Relaxed structures from a DFT study of the reaction N-H* + GaMe3 → N-GaMe2* + CH4 (first ligand exchange) on α-cristobalite SiO2(101) with 4.9 NH2 per nm²

They can include metastable forms, forms that only their symmetry keeps from distorting, and reference structures, such as a clean host or a free molecule. Many lattices were held, and may come from another functional. Learned potentials proposed many of the starting structures, and made any amorphous part.

A slab (2 C, 1 Ga, 29 H, 8 N, 56 O and 32 Si atoms), relaxed in r2SCAN+rVV10 with the first 40 atoms held:
128
Lattice="12.8567 0 0 -2.0524 12.6918 0 0 0 25" pbc="T T F"
H 7.08 2.814 6
H 3.353 5.987 6
H -0.375 9.16 6
H 8.755 12.333 6
H 1.73 0.184 6.474
H 10.859 3.357 6.474
H 7.132 6.53 6.474
H 3.405 9.703 6.474
O 5.86 1.102 7.332
O 2.133 4.275 7.332
O 11.262 7.448 7.332
O 7.535 10.621 7.332
Si 6.589 2.542 7.355
Si 2.862 5.715 7.355
Si -0.866 8.888 7.355
Si 8.264 12.061 7.355
Si 2.254 0.295 7.843
O 9.267 0.518 7.774
Si 11.383 3.467 7.843
O 5.539 3.691 7.774
Si 7.656 6.64 7.843
O 1.812 6.864 7.774
Si 3.929 9.813 7.843
O 10.941 10.037 7.774
O 0 2.816 7.898
O 9.129 5.989 7.898
O 5.402 9.162 7.898
O 1.675 12.335 7.898
Si 5.232 0.017 8.345
O 2.383 1.84 8.29
Si 1.505 3.19 8.345
O 11.512 5.013 8.29
Si 10.634 6.363 8.345
O 7.785 8.186 8.29
Si 6.907 9.536 8.345
O 4.058 11.358 8.29
O 7.806 2.577 8.414
O 4.078 5.75 8.414
O 0.351 8.923 8.414
O 9.481 12.096 8.414
Si 9.104 1.721 8.852
O 10.409 2.673 8.867
Si 5.377 4.894 8.851
O 6.683 5.846 8.868
Si 1.648 8.065 8.854
O 2.955 9.018 8.867
Si 10.779 11.238 8.852
O -0.773 12.191 8.868
O 5.252 0.652 9.827
O 1.55 3.822 9.822
O 10.698 6.996 9.825
O 6.924 10.168 9.826
O 1.431 7.499 10.349
O 10.563 10.667 10.349
O 8.887 1.185 10.362
O 5.185 4.333 10.358
Si 4.633 0.438 11.299
O 0.122 2.2 11.318
Si 0.903 3.621 11.282
O 9.245 5.367 11.282
Si 10.052 6.783 11.278
O 5.481 8.558 11.332
Si 6.296 9.958 11.293
O 1.796 11.714 11.342
O 3.618 1.653 11.624
O -0.099 4.848 11.566
O 9.033 7.998 11.567
O 5.306 11.19 11.62
Si 9.442 1.355 11.873
Si 5.688 4.538 11.881
Si 1.947 7.669 11.874
Si -1.749 10.846 11.863
O 10.91 0.713 12.003
O 3.424 7.025 12.021
O -0.276 10.209 12.004
O 7.169 3.908 12.083
O 9.55 2.92 12.317
O 5.8 6.093 12.308
O 2.081 9.229 12.297
O -1.642 12.405 12.284
O 5.83 0.47 12.386
Si 12.443 1.103 12.385
O 2.087 3.636 12.386
Si 8.71 4.294 12.353
O 11.176 6.749 12.432
Si 4.937 7.468 12.403
O 7.491 9.955 12.38
Si 1.248 10.615 12.401
Si 3.394 2.765 12.79
Si -0.349 5.879 12.816
Si 8.805 9.085 12.759
Si 5.089 12.297 12.792
O 8.436 0.583 12.879
O 4.689 3.745 12.877
O 0.928 6.897 12.864
O 10.101 10.055 12.862
N -0.176 1.757 13.943
N 8.905 5.043 13.946
H 8.719 6.06 13.916
H 12.407 2.735 14.05
N 5.164 8.136 13.958
N 1.482 11.269 13.96
H 5.006 9.137 14.069
H 1.297 12.262 14.091
N 8.511 8.256 14.221
N 3.143 2.005 14.295
N -0.647 5.067 14.252
N 4.844 11.531 14.295
H 2.162 1.885 14.538
H 7.534 8.25 14.505
H 8.209 4.662 14.587
H 3.867 11.427 14.557
H 12.309 1.229 14.723
H 4.772 7.641 14.748
H 0.178 4.821 14.787
H 1.134 10.746 14.752
H 9.126 8.377 15.012
H 3.687 2.299 15.092
H 5.409 11.81 15.083
H 10.077 2.364 15.16
Ga 10.602 4.896 15.283
C 10.294 3.066 15.971
H 10.714 7.361 16.017
H 11.168 2.693 16.515
C 10.295 6.454 16.462
H 9.451 3.048 16.671
H 9.238 6.624 16.69
H 10.81 6.293 17.415

A slab (2 C, 1 Ga, 29 H, 8 N, 56 O and 32 Si atoms), relaxed in r2SCAN+rVV10 with the first 40 atoms held:
128
Lattice="12.8567 0 0 -2.0524 12.6918 0 0 0 25" pbc="T T F"
H 7.08 2.814 6
H 3.353 5.987 6
H -0.375 9.16 6
H 8.755 12.333 6
H 1.73 0.184 6.474
H 10.859 3.357 6.474
H 7.132 6.53 6.474
H 3.405 9.703 6.474
O 5.86 1.102 7.332
O 2.133 4.275 7.332
O 11.262 7.448 7.332
O 7.535 10.621 7.332
Si 6.589 2.542 7.355
Si 2.862 5.715 7.355
Si -0.866 8.888 7.355
Si 8.264 12.061 7.355
Si 2.254 0.295 7.843
O 9.267 0.518 7.774
Si 11.383 3.467 7.843
O 5.539 3.691 7.774
Si 7.656 6.64 7.843
O 1.812 6.864 7.774
Si 3.929 9.813 7.843
O 10.941 10.037 7.774
O 0 2.816 7.898
O 9.129 5.989 7.898
O 5.402 9.162 7.898
O 1.675 12.335 7.898
Si 5.232 0.017 8.345
O 2.383 1.84 8.29
Si 1.505 3.19 8.345
O 11.512 5.013 8.29
Si 10.634 6.363 8.345
O 7.785 8.186 8.29
Si 6.907 9.536 8.345
O 4.058 11.358 8.29
O 7.806 2.577 8.414
O 4.078 5.75 8.414
O 0.351 8.923 8.414
O 9.481 12.096 8.414
Si 5.378 4.895 8.847
Si 10.776 11.237 8.845
Si 9.107 1.721 8.856
O 10.414 2.671 8.864
O 6.68 5.85 8.865
Si 1.648 8.066 8.852
O 2.954 9.019 8.87
O -0.772 12.187 8.869
O 5.252 0.625 9.844
O 1.576 3.819 9.83
O 10.661 7.013 9.824
O 6.934 10.164 9.825
O 5.168 4.323 10.34
O 10.53 10.648 10.326
O 8.93 1.167 10.366
O 1.434 7.493 10.351
O 0.261 2.036 11.228
O 9.262 5.289 11.195
Si 4.671 0.354 11.321
Si 0.95 3.496 11.274
Si 10.023 6.712 11.278
O 5.508 8.536 11.33
Si 6.329 9.933 11.298
O 1.855 11.618 11.341
O -0.145 4.64 11.612
O 5.333 11.158 11.636
O 3.632 1.533 11.713
O 9.019 7.899 11.702
Si 5.74 4.507 11.843
Si -1.732 10.779 11.821
Si 9.471 1.362 11.882
Si 1.982 7.612 11.868
O -0.256 10.129 11.875
O 7.204 3.862 11.977
O 3.46 6.984 11.991
O 10.947 0.719 12.053
O 9.587 2.909 12.322
O 5.844 6.061 12.283
O -1.589 12.33 12.266
O 5.85 0.402 12.425
Si 12.5 1.035 12.351
O 2.105 3.566 12.412
Si 8.725 4.292 12.388
O 11.241 6.701 12.363
Si 4.979 7.426 12.387
O 2.075 9.149 12.375
O 7.529 9.942 12.373
Si 1.234 10.533 12.373
Si -0.33 5.806 12.713
Si 3.443 2.726 12.791
O 4.708 3.73 12.823
O 0.972 6.765 12.831
Si 8.818 9.069 12.826
O 10.157 9.99 12.842
Si 5.138 12.262 12.812
O 8.474 0.555 12.873
N -0.15 1.798 13.875
N 8.915 5.02 13.886
H 8.503 5.95 13.93
N 5.179 8.082 13.947
N 1.328 11.201 13.948
H -0.36 3.965 14.123
H 4.993 9.073 14.083
H 0.827 12.075 14.077
H 0.799 1.724 14.24
N -0.607 4.961 14.23
N 3.167 2.008 14.33
N 4.904 11.511 14.322
N 8.486 8.523 14.385
H 3.917 1.39 14.626
H 12.047 1.538 14.6
H 7.529 8.263 14.591
H 4.871 7.549 14.748
H 1.089 10.577 14.709
H 3.955 11.475 14.67
H -0.057 5.331 15.001
H 9.162 8.088 14.991
H 3 2.663 15.086
H 5.576 11.644 15.062
H 10.076 2.245 15.176
Ga 10.26 4.811 15.198
H 10.907 7.245 15.821
C 10.346 2.985 15.936
H 11.325 2.734 16.358
C 10.464 6.4 16.361
H 9.614 2.897 16.746
H 9.506 6.729 16.777
H 11.119 6.182 17.212

A slab (2 C, 1 Ga, 29 H, 8 N, 56 O and 32 Si atoms), relaxed in r2SCAN+rVV10 with the first 40 atoms held:
128
Lattice="12.8567 0 0 -2.0524 12.6918 0 0 0 25" pbc="T T F"
H 7.08 2.814 6
H 3.353 5.987 6
H -0.375 9.16 6
H 8.755 12.333 6
H 1.73 0.184 6.474
H 10.859 3.357 6.474
H 7.132 6.53 6.474
H 3.405 9.703 6.474
O 5.86 1.102 7.332
O 2.133 4.275 7.332
O 11.262 7.448 7.332
O 7.535 10.621 7.332
Si 6.589 2.542 7.355
Si 2.862 5.715 7.355
Si -0.866 8.888 7.355
Si 8.264 12.061 7.355
Si 2.254 0.295 7.843
O 9.267 0.518 7.774
Si 11.383 3.467 7.843
O 5.539 3.691 7.774
Si 7.656 6.64 7.843
O 1.812 6.864 7.774
Si 3.929 9.813 7.843
O 10.941 10.037 7.774
O 0 2.816 7.898
O 9.129 5.989 7.898
O 5.402 9.162 7.898
O 1.675 12.335 7.898
Si 5.232 0.017 8.345
O 2.383 1.84 8.29
Si 1.505 3.19 8.345
O 11.512 5.013 8.29
Si 10.634 6.363 8.345
O 7.785 8.186 8.29
Si 6.907 9.536 8.345
O 4.058 11.358 8.29
O 7.806 2.577 8.414
O 4.078 5.75 8.414
O 0.351 8.923 8.414
O 9.481 12.096 8.414
Si 1.65 8.067 8.848
Si 10.778 11.238 8.849
Si 9.102 1.722 8.851
O 10.414 2.667 8.866
Si 5.379 4.893 8.852
O 6.68 5.849 8.866
O 2.955 9.019 8.869
O -0.773 12.193 8.868
O 5.273 0.641 9.831
O 1.542 3.81 9.837
O 10.667 7.009 9.827
O 6.938 10.167 9.824
O 5.18 4.321 10.349
O 1.442 7.491 10.346
O 10.573 10.653 10.34
O 8.875 1.172 10.353
O 9.326 5.253 11.208
Si 4.685 0.381 11.306
O 0.211 2.06 11.282
Si 0.957 3.492 11.3
Si 10.044 6.699 11.285
O 5.556 8.503 11.326
Si 6.343 9.919 11.298
O 1.868 11.645 11.321
O 5.326 11.122 11.648
O 3.649 1.568 11.664
O -0.118 4.641 11.696
O 9.018 7.866 11.713
Si -1.702 10.77 11.843
O 10.939 0.647 11.902
Si 9.468 1.318 11.85
Si 5.768 4.479 11.852
Si 2.017 7.638 11.85
O -0.219 10.144 11.937
O 7.244 3.849 11.961
O 3.485 6.987 11.969
Si 12.457 0.993 12.341
O 9.622 2.857 12.333
O 5.856 6.031 12.307
O 2.124 9.176 12.335
O -1.589 12.32 12.313
O 5.874 0.414 12.398
O 2.134 3.547 12.406
Si 8.768 4.25 12.385
O 11.263 6.724 12.371
Si 5.005 7.407 12.385
O 7.554 9.939 12.363
Si 1.287 10.566 12.381
Si -0.294 5.857 12.737
Si 3.471 2.711 12.804
O 4.768 3.676 12.846
O 1.003 6.817 12.83
Si 8.83 9.052 12.824
O 10.18 9.956 12.84
Si 5.137 12.246 12.808
O 8.495 0.515 12.866
N 12.582 1.647 13.927
N 8.947 4.976 13.89
H 8.516 5.898 13.93
N 5.193 8.072 13.943
N 1.464 11.245 13.935
H 1.271 12.238 14.049
H 4.999 9.063 14.073
H 11.783 2.207 14.208
N 3.231 2.007 14.339
H -0.071 4.204 14.345
N -0.551 5.106 14.314
N 4.892 11.51 14.322
N 8.486 8.52 14.386
H -0.147 0.943 14.645
H 7.525 8.267 14.585
H 3.929 11.449 14.633
H 2.289 2.039 14.706
H 4.875 7.542 14.742
H 1.118 10.73 14.732
H 9.152 8.066 14.99
H 3.919 2.156 15.062
H -0.155 5.665 15.066
H 5.526 11.7 15.082
Ga 10.27 4.798 15.219
H 10.045 2.205 15.308
H 10.834 7.244 15.906
C 10.393 2.986 15.991
H 11.385 2.721 16.368
C 10.399 6.374 16.411
H 9.418 6.668 16.799
H 9.715 2.972 16.85
H 11.03 6.155 17.278

A slab (2 C, 1 Ga, 29 H, 8 N, 56 O and 32 Si atoms), relaxed in r2SCAN+rVV10 with the first 40 atoms held:
128
Lattice="12.8567 0 0 -2.0524 12.6918 0 0 0 25" pbc="T T F"
H 7.08 2.814 6
H 3.353 5.987 6
H -0.375 9.16 6
H 8.755 12.333 6
H 1.73 0.184 6.474
H 10.859 3.357 6.474
H 7.132 6.53 6.474
H 3.405 9.703 6.474
O 5.86 1.102 7.332
O 2.133 4.275 7.332
O 11.262 7.448 7.332
O 7.535 10.621 7.332
Si 6.589 2.542 7.355
Si 2.862 5.715 7.355
Si -0.866 8.888 7.355
Si 8.264 12.061 7.355
Si 2.254 0.294 7.843
O 9.266 0.518 7.774
Si 11.383 3.467 7.843
O 5.539 3.691 7.774
Si 7.656 6.64 7.843
O 1.812 6.864 7.774
Si 3.929 9.813 7.843
O 10.942 10.037 7.774
O 0 2.816 7.898
O 9.129 5.989 7.898
O 5.402 9.162 7.898
O 1.675 12.335 7.898
Si 5.232 0.017 8.345
O 2.383 1.84 8.29
Si 1.505 3.19 8.345
O 11.512 5.013 8.29
Si 10.634 6.363 8.345
O 7.785 8.186 8.29
Si 6.907 9.536 8.345
O 4.058 11.358 8.29
O 7.806 2.577 8.414
O 4.078 5.75 8.414
O 0.351 8.923 8.414
O 9.48 12.096 8.414
Si 9.104 1.721 8.852
O 10.41 2.673 8.868
Si 5.377 4.894 8.851
O 6.683 5.846 8.868
Si 1.648 8.065 8.854
O 2.955 9.018 8.867
Si 10.779 11.238 8.852
O -0.773 12.192 8.868
O 5.254 0.65 9.827
O 1.552 3.82 9.823
O 10.7 6.995 9.825
O 6.926 10.168 9.827
O 1.43 7.499 10.349
O 10.563 10.668 10.348
O 8.886 1.184 10.362
O 5.186 4.333 10.358
Si 4.638 0.436 11.3
O 0.124 2.199 11.321
Si 0.908 3.619 11.285
O 9.257 5.364 11.287
Si 10.059 6.783 11.281
O 5.488 8.554 11.333
Si 6.3 9.955 11.295
O 1.8 11.713 11.345
O 3.624 1.651 11.626
O -0.092 4.847 11.572
O 9.038 7.996 11.571
O 5.309 11.185 11.625
Si 9.446 1.35 11.87
Si 5.694 4.534 11.879
Si 1.952 7.667 11.873
Si -1.744 10.844 11.861
O 10.915 0.706 11.992
O 3.429 7.021 12.011
O -0.271 10.205 11.996
O 7.176 3.904 12.073
O 9.557 2.914 12.319
O 5.807 6.089 12.309
O 2.088 9.226 12.296
O -1.634 12.402 12.284
O 5.836 0.468 12.386
Si 12.445 1.098 12.382
O 2.091 3.631 12.39
Si 8.717 4.288 12.353
O 11.186 6.756 12.432
Si 4.941 7.464 12.401
O 7.496 9.953 12.383
Si 1.252 10.61 12.399
Si 3.401 2.764 12.793
Si -0.343 5.882 12.819
Si 8.81 9.085 12.761
Si 5.094 12.295 12.795
O 8.443 0.578 12.879
O 4.698 3.74 12.876
O 0.937 6.897 12.865
O 10.108 10.054 12.861
N -0.185 1.745 13.945
N 8.903 5.034 13.948
H 8.704 6.048 13.918
N 5.159 8.129 13.958
N 1.477 11.258 13.962
H 12.364 2.711 14.06
H 4.992 9.128 14.071
H 1.275 12.247 14.098
N 8.519 8.262 14.225
N 3.15 2.011 14.3
N -0.651 5.079 14.256
N 4.847 11.537 14.301
H 7.548 8.267 14.527
H 2.174 1.906 14.565
H 8.211 4.644 14.588
H 3.873 11.439 14.571
H 12.318 1.198 14.72
H 4.771 7.628 14.746
H 1.135 10.724 14.75
H 0.17 4.751 14.754
H 9.152 8.353 15.005
H 3.726 2.267 15.087
H 5.425 11.803 15.084
H 10.086 2.369 15.193
Ga 10.602 4.909 15.287
C 10.31 3.082 15.992
H 10.725 7.371 16.042
H 11.193 2.718 16.529
C 10.278 6.465 16.463
H 9.478 3.068 16.703
H 9.217 6.648 16.659
H 10.759 6.287 17.431

A slab (2 C, 1 Ga, 29 H, 8 N, 56 O and 32 Si atoms), relaxed in r2SCAN+rVV10 with the first 40 atoms held:
128
Lattice="12.8567 0 0 -2.0524 12.6918 0 0 0 25" pbc="T T F"
H 7.08 2.814 6
H 3.353 5.987 6
H -0.375 9.16 6
H 8.755 12.333 6
H 1.73 0.184 6.474
H 10.859 3.357 6.474
H 7.132 6.53 6.474
H 3.405 9.703 6.474
O 5.86 1.102 7.332
O 2.133 4.275 7.332
O 11.262 7.448 7.332
O 7.535 10.621 7.332
Si 6.589 2.542 7.355
Si 2.862 5.715 7.355
Si -0.866 8.888 7.355
Si 8.264 12.061 7.355
Si 2.254 0.294 7.843
O 9.266 0.518 7.774
Si 11.383 3.467 7.843
O 5.539 3.691 7.774
Si 7.656 6.64 7.843
O 1.812 6.864 7.774
Si 3.929 9.813 7.843
O 10.942 10.037 7.774
O 0 2.816 7.898
O 9.129 5.989 7.898
O 5.402 9.162 7.898
O 1.675 12.335 7.898
Si 5.232 0.017 8.345
O 2.383 1.84 8.29
Si 1.505 3.19 8.345
O 11.512 5.013 8.29
Si 10.634 6.363 8.345
O 7.785 8.186 8.29
Si 6.907 9.536 8.345
O 4.058 11.358 8.29
O 7.806 2.577 8.414
O 4.078 5.75 8.414
O 0.351 8.923 8.414
O 9.48 12.096 8.414
Si 1.651 8.067 8.848
Si 9.103 1.719 8.851
O 10.41 2.671 8.868
Si 5.376 4.892 8.853
O 6.681 5.846 8.868
O 2.955 9.021 8.867
Si 10.779 11.238 8.851
O -0.774 12.193 8.868
O 5.261 0.66 9.823
O 1.54 3.821 9.828
O 10.676 6.987 9.832
O 6.942 10.171 9.825
O 8.888 1.151 10.349
O 1.448 7.499 10.343
O 10.574 10.668 10.349
O 5.172 4.324 10.354
Si 4.657 0.427 11.296
O 0.138 2.19 11.337
Si 0.922 3.608 11.297
O 9.284 5.346 11.339
Si 10.067 6.764 11.306
O 5.559 8.518 11.328
Si 6.337 9.937 11.298
O 1.819 11.705 11.32
O 3.631 1.625 11.646
O -0.084 4.822 11.63
O 9.046 7.973 11.628
O 5.311 11.138 11.635
Si 2.013 7.681 11.847
Si 9.456 1.319 11.855
Si 5.736 4.497 11.862
Si -1.716 10.836 11.855
O 10.93 0.669 11.966
O 7.207 3.847 11.993
O 3.481 7.023 11.978
O -0.243 10.192 11.982
O 9.574 2.869 12.301
O 5.843 6.049 12.305
O 2.138 9.237 12.277
O -1.601 12.395 12.286
O 5.855 0.442 12.38
Si 12.448 1.072 12.372
O 2.117 3.623 12.391
Si 8.729 4.253 12.398
O 11.247 6.791 12.41
Si 5 7.431 12.392
O 7.533 9.96 12.385
Si 1.278 10.606 12.379
Si 3.429 2.754 12.796
Si -0.288 5.935 12.81
Si 8.841 9.09 12.792
Si 5.109 12.262 12.792
O 8.467 0.53 12.869
O 4.733 3.713 12.872
O 1.005 6.916 12.851
O 10.145 10.057 12.869
N 1.493 11.261 13.942
N -0.206 1.712 13.95
N 8.947 4.899 13.96
N 5.208 8.088 13.953
H 12.315 2.663 14.077
H 8.804 5.899 14.087
H 5.028 9.083 14.075
H 1.305 12.253 14.067
N 3.16 2.031 14.316
N -0.451 5.223 14.336
H 3.024 5.474 14.289
N 8.592 8.34 14.301
N 4.854 11.519 14.305
H 11.461 4.91 14.549
H 2.189 1.867 14.564
H 7.621 8.246 14.58
H 3.878 11.416 14.569
H 12.33 1.142 14.723
H 8.563 4.392 14.746
H 4.817 7.569 14.729
H 1.125 10.74 14.727
H 3.722 2.291 15.112
H 9.186 8.583 15.079
H 5.424 11.794 15.09
C 2.637 5.655 15.294
H 2.497 6.735 15.4
Ga 0.907 4.78 15.51
H 3.364 5.31 16.033
H 0.968 2.635 16.894
H 12.173 3.279 16.867
C 0.372 3.552 16.942
H 0.545 3.998 17.925
